Calculated properties

Formula, Space group, System, Theory, Remark, Result
uncovered Al(111) surface, -, "reaction SiH2Cl2 → SiH2Cl* + Cl* (dissociative adsorption), 1.10 nm² cell", transition-state theory on r2SCAN+rVV10, this method missed its lab check on barriers; a higher saddle may lie on the way; a lower path may exist, "decadic logarithm of the rate per available site in 1/s, from the gas phase over the barrier, at 1 Torr and 100 °C -3.3; decadic logarithm of the rate per available site in 1/s, from the gas phase over the barrier, at 1 Torr and 200 °C -2.3; decadic logarithm of the rate per available site in 1/s, from the gas phase over the barrier, at 1 Torr and 300 °C -1.5; decadic logarithm of the rate per available site in 1/s, from the gas phase over the barrier, at 1 Torr and 400 °C -1.0; log10 of the rate constant in s⁻¹ from the adsorbed state at 100 °C -1.4; log10 of the rate constant in s⁻¹ from the adsorbed state at 200 °C 1.6"
aqueous [Ni(NH3)5(H2O)]³⁺, -, "octahedral, doublet", ωB97M-V/SMD//B3LYP-D4 with no outer waters, -, partial charge on Ni from IAO population analysis 1.45 e; mean charge on an ammine (NH3) ligand from intrinsic atomic orbital analysis 0.29 e; intrinsic atomic orbital (IAO) charge of the aqua ligand 0.09 e; IAO partial charge of the most positively charged hydrogen atom 0.433 e; integrated spin density on Ni 0.86
S-decorated V_O near the interface between the (100) face of orthorhombic Hf0.5Zr0.5O2 and amorphous SiO2, -, 0.3 Å into the orthorhombic Hf0.5Zr0.5O2 from interface 1, HSE06, one site in one model; this method missed its lab check, defect charge transition energy (+2/0) above the valence band edge of orthorhombic Hf0.5Zr0.5O2 2.57 eV; defect charge transition energy (0/-1) above the valence band edge of orthorhombic Hf0.5Zr0.5O2 5.36 eV
"Ge(110), with one H on each top Ge atom", -, "etch step (*Ge)(*GeH)2Ge• + CF4(g) → (*Ge)(*GeH)2GeF + CF3(g) (the dangling bond taking F from CF4), 1.36 nm² cell", transition-state theory on HSE06-D3(BJ)//r2SCAN+rVV10 with a ωB97M-V cluster correction, r2SCAN+rVV10 missed its lab check on barriers; semilocal DFT tends to lower or remove radicals' barriers, log base 10 of the number of barrier crossings per second per open site from the gas at 25 °C and 1 Torr -27.4; log base 10 of the number of barrier crossings per second per open site from the gas at 250 °C and 1 Torr -14.1; log base 10 of the number of barrier crossings per second per open site from the gas at 600 °C and 1 Torr -6.8; log10 of the rate constant in s⁻¹ for reaction from the adsorbed state at 25 °C -19.0
Σ67 (337)[1-10] symmetric tilt grain boundary in rock-salt HfN, -, -, PBEsol + Landauer transport, the same calculation in r2SCAN missed its lab check on pure metals' clean boundaries, AR 2.10 fΩ m²; mean probability of electron backscattering at the interface 70.7 %; Landauer conductance per unit area 0.3369 ×10¹⁵ S/m²
zircon-type hafnium silicate, -, "bismuth-for-hafnium substitution (BiHf), charge 0, spin 1/2, about D2d symmetry, nucleus: O with 1 Si at 1.62 Å and 2 Hf at 2.09 to 2.29 Å, 4.57 Å from the atom with the most spin, mean of 4 alike", DD-PBE0 on HSE06 geometries, -, a_iso(¹⁷O) -5.86 MHz; ¹⁷O anisotropic HFCC A_aniso (A∥ = A_iso + 2A_aniso) -2.63 MHz; Voronoi atomic spin population ρ 0.014 electrons
monoclinic hafnium oxide, -, "copper-for-hafnium substitution (CuHf), charge -2, 1 unpaired electron, Cu relaxed off the site, no free-carrier scattering, 1e20 defects/cm³", r2SCAN + T-matrix and Boltzmann transport, this method missed its lab check on dopants that give free carriers; the defect's scattering is probably a little low; leaves out scattering by the defect's spin or reorientation; the host's anharmonic force constants fit less well than usual, average phonon-defect scattering rate at 1.5 THz 8.6 ns⁻¹; average phonon-defect scattering rate at 2 THz 28 ns⁻¹; average phonon-defect scattering rate at 3 THz 74 ns⁻¹; average phonon-defect scattering rate at 4 THz 82 ns⁻¹; average phonon-defect scattering rate at 6 THz 91 ns⁻¹; average phonon-defect scattering rate at 8 THz 110 ns⁻¹
α-cristobalite SiO2(101) with 4.9 single silanols per nm², -, "band of the symmetric C-H stretch of CH3 bonded to Hf (one mode per cell) at the reacting site after the step O-H* + Hf(MeCp)2Me(OMe) → O-Hf(MeCp)Me(OMe)* + MeCpH, 1.6 nm² cell", PBEsol, the product may have lower forms, mean bond length ⟨r⟩ of the stretching bonds 1.107 Å
isolated Al adatom at the A-type step (square microfacet) of Ir(111), -, -, transition-state theory on r2SCAN+rVV10, this method missed its lab check on barriers, per-path rate constant for adatom hopping on the terrace at 25 °C 1.5e+08 s⁻¹; per-path rate constant for adatom hopping on the terrace at 100 °C 1.2e+09 s⁻¹; per-path rate constant for adatom hopping on the terrace at 250 °C 1.3e+10 s⁻¹; per-path rate constant for adatom hopping on the terrace at 400 °C 4.8e+10 s⁻¹
free monolayer of h-BN, -, "one impact of a neutral 5 eV H atom, incident along the normal, on a line that passes 0.71 Å from B at the top and 0.73 Å from N at the top, slab at 0 K", r2SCAN molecular dynamics, "not checked against measurements; one trajectory, not a mean", "N_broken (slab bonds, final) 0.00"
unmodified rhodium (111), -, "ordered monolayer of the phosphonic acid C18H39O3P (R-PO(OH)2 → RPO3* + H2, R = octadecyl), 4.6 molecules per nm², 2 per cell", rev-vdW-DF2, not checked against measurements, reaction energy per molecule relative to the uncoated surface and gas-phase molecules (negative = favorable) -2.22 eV; reaction energy per unit area relative to the uncoated surface and gas-phase molecules (negative = favorable) -10.2 eV/nm²; Φ_bare 5.46 eV
Al2SbAs, P-4m2, "carbon interstitial defect (C_i), an ordered alloy", G0W0 from r2SCAN + r2SCAN+rVV10 relaxation energies, "a lower state may be missing; spin-orbit coupling matters here, and is left out; not converged with the cell's size; not checked against measurements", (1+/0) thermodynamic transition level above the valence band edge 0.32 eV; (0/1−) thermodynamic transition level above the valence band edge 1.17 eV
antiferrodistortive strontium titanate, -, "manganese-for-titanium substitution (MnTi), net spin 3 μB at charge 0 and 4 μB at charge -1", HSE06, depends on the cell's size; may include a distortion of the host itself; such values missed their lab check, "lattice relaxation energy in charge state 0, starting from the relaxed structure of charge state -1 1.30 eV; Huang–Rhys factor in charge state 0, starting from the geometry of charge state -1 28; effective mode energy in charge state 0, one-dimensional 0/-1 configuration coordinate 41 meV; lattice relaxation energy in charge state -1, starting from the relaxed structure of charge state 0 1.43 eV; Huang–Rhys factor in charge state -1, starting from the geometry of charge state 0 29; effective mode energy in charge state -1, one-dimensional 0/-1 configuration coordinate 44 meV"
"bare θ-TaN(0001), ending in Ta", -, "surface Ta atom (bonded to 3 N, and to Cl of the adsorbate; level with the adsorbate-free surface's top heavy atom; one of 5 alike) beside reacted HfCl4 (split into Cl2Hf (on Ta) and 2 × Cl (on Ta)), coverage 1.12 per nm²", RPBE ΔSCF on r2SCAN+rVV10 geometries, "its lab check passed, but had no case like this; the surface is metastable, as it has a lower form; other products may be lower", tantalum 4f7/2 core-electron binding energy shift (ΔCEBE) from the same level in the substrate -0.65 eV
amorphous Ga-Zn oxide (Ga:Zn = 5:1), -, "Ga atom (bonded to 5 O at 1.79 to 2.28 Å), defect-free, quenched sample 5", r²SCAN, such values missed their lab check; a learned potential made the glass, ⁷¹Ga quadrupole coupling C_Q (eQV_zz/h) -18.9 MHz; EFG asymmetry parameter η 0.37
hydrogenated amorphous silicon carbide (SiC:H) with 42% H (modelled as Si40C44H60), -, "reaction Si-CH3 + CH3OH → Si-OCH3 + CH4 of one molecule with one Si-CH3 bond, at one 1.89 Å bond picked for a low product, with the attacked Si bonded to 4 C, and the leaving C to 3 H and 1 Si at angles of 104°, 109° and 122° to the bond", r2SCAN on r2SCAN+rVV10 geometries, "barely checked against measurements; the glass is a bond-switching model; probably about 0.2 eV too low, to judge by coupled cluster on molecules", ETS (vs. free gas + empty glass) 2.68 eV; E_act with respect to the molecule's most favorable state next to the bond 2.58 eV